DFT results

Task: estimate the r2SCAN-D4//ωB97X-D3(BJ) result for the gas-phase dissociative ionization e⁻ + Mo(EtCp)2H → Mo(EtCp)2 + H⁺ + 2 e⁻ (remark: not checked against measurements).
Answer: thermodynamic threshold energy at 0 K 16.27 eV

Task: estimate the TASK result for an O vacancy with added NH near the interface of amorphous SiO2 on amorphous InGaZnO4 (model 2) (2.3 Å into the amorphous InGaZnO4 from interface 1) (remark: one site in one model; the glass itself may hold the carrier; the passivant doesn't stay bonded at the defect; includes a wider rearrangement of the stack; an unsure charge correction; the same calculation in HSE06 missed its lab check).
Answer: +3/+2 CTL referenced to the VBM of amorphous InGaZnO4 0.71 eV

Task: estimate the BEEF-vdW on rev-vdW-DF2 geometries result for an ordered monolayer of the thiol C10H5F17S (R-SH → RS* + ½ H2, R = 1H,1H,2H,2H-perfluorodecyl) on clean Ag(111) (coverage 2.32 molecules nm⁻², 1 per surface cell) (remark: this kind of calculation missed its lab check; without the metal adatoms that real thiolates bind; such changes were mostly too negative).
Answer: work function shift ΔΦ on coating 0.43 eV

Q: What does DFT (PBEsol) give for Ru substituting for Al at the Σ5 (310)[001] symmetric tilt grain boundary in L1_2-Al3Sc (areal solute density 1/1.06 nm⁻²) (remark: not checked against measurements)?
A: The E_seg at the most stable segregation site, relative to a substitutional site in bulk Al3Sc (negative if bound) is -1.51 eV.

Q: What does RPBE on rescaled r2SCAN geometries give for tantalum (#229) (remark: not checked against measurements)?
A: The area-normalized bulk ballistic conductance G_bal/A along [111] at 300 K is 1.69 ×10¹⁵ S/m².

Q: What does hybrid DFT (HSE06) give for substitutional Cu on the Ga site (Cu_Ga) in CuAu-ordered Ga0.5Al0.5As (#115) (ordered alloy) (remark: this method missed its lab check)?
A: The most positive stable charge is 0.00 e and the lowest stable defect charge state is -2 e.

Q: What does r2SCAN + Boltzmann transport with a constant mean free path give for the Y-Ag-Ga compound Y3Ag3Ga8 (#71) (r2SCAN-relaxed structure, a < b < c) (remark: not checked against measurements)?
A: The three-axis-averaged transverse orbital Δρ/ρ(0) at Bℓ = 100 T nm (ℓ the mean free path) is 4.0 %, the three-axis-averaged transverse orbital Δρ/ρ(0) at Bℓ = 1000 T nm (ℓ the mean free path) is 81 %, the longitudinal orbital magnetoresistance Δρ/ρ at Bℓ = 100 T nm, averaged over three axes is 1.9 % and the longitudinal orbital magnetoresistance Δρ/ρ at Bℓ = 1000 T nm, averaged over three axes is 29 %.

Q: What does harmonic transition-state theory on r2SCAN+rVV10//rev-vdW-DF2 give for AlClI3(ads) → AlClI2(ads) + I(ads) on Al-terminated γ-TiAl(110) (remark: the same calculation in rev-vdW-DF2 missed its lab check on barriers; only an estimate, as no saddle converged; the slab's lower magnetic state isn't used)?
A: The log₁₀(k_−1/s⁻¹), reverse step, per site with θ = 1 for each reacting adsorbate, T = 300 °C is 5.1.

Task: estimate the ωB97M-V//ωB97X-D3(BJ) result for the gas-phase dissociative ionization e⁻ + TaCl3(NEtMe) → TaCl3 + NEtMe⁺ (rearranged) + 2 e⁻ (remark: not checked against measurements; a ground state's spin is unsure; spin-contaminated).
Answer: thermodynamic threshold energy at 0 K 8.92 eV

Task: estimate the RPBE at r2SCAN's lattice result for C on Si's site next to O on N's site in beta-Si3N4 (P63/m) (charge +1, Cs symmetry, local vibrational mode: the highest of 3, mainly a stretch of N-C).
Answer: harmonic vibrational frequency 1284 1/cm

Q: What does PBEsol + Kubo-Greenwood give for randomly placed interstitial O atoms in tungsten disilicide (#139) (3.2 defects per 100 lattice sites, static lattice, directionally averaged) (remark: not checked against measurements; over 15% unsure, as the sampled cells differ; the extrapolation to zero broadening is over 20% unsure; the cells have too few levels near the Fermi level for a sure extrapolation; the host has few or slow carriers, so it may be off severalfold)?
A: The ρ_res is 121 μΩ·cm and the residual electrical resistivity normalized by defect concentration is 38 μΩ cm per % of sites.

Task: estimate the PBEsol on r2SCAN+rVV10 geometries result for a freestanding (100)-oriented tetragonal HfO2 (P42/nmc) thin film with a thickness of 8 cation layers (indexed with a = 3.6 Å, b = 3.6 Å, c = 5.2 Å, slab cell relaxed in plane, per-area values normalized to the as-cut area, no adsorbates) (remark: not checked against measurements; the film left that phase as it relaxed, and what it became depends on the search).
Answer: surface excess energy per unit area relative to the parent crystal, averaged over both sides 0.752 J/m2, ΔE_tot w.r.t. the bulk P21/c phase 350.6 meV per cation and magnitude of the vacuum-level step across the film 0.00 eV